formula & space group & case & method & remark & result \\
\hline
wurtzite gallium nitride & P6$_{3}$mc, no. 186 & substitutional tungsten impurity at the gallium site, spin state with total moment 1 μB for defect charge +2 and 2 μB for defect charge +1 & HISS & from an extrapolated curve; such barriers missed their lab check, and real ones can be far lower & classical capture barrier from the configuration-coordinate curves (hole capture at charge +1) 0.72 eV \\
amorphous In-Ga oxide (In:Ga = 3:1) & - & In atom (neighbours O at 2.15, 2.17, 2.17, 2.19, 2.19 and 2.23 Å; nearest metal In at 3.19 Å; 2.63 Å from the defect) at interstitial H (charge +1; as a hydroxyl; nearest metals In at 2.6 Å, In at 2.6 Å, Ga at 2.8 Å, In at 2.8 Å and In at 3.2 Å) & r²SCAN & such values missed their lab check, which had only other elements; a learned potential made the glass; includes a lasting rearrangement of the glass & quadrupole coupling C_Q of ¹¹⁵In 148 MHz; field-gradient asymmetry η 0.46 \\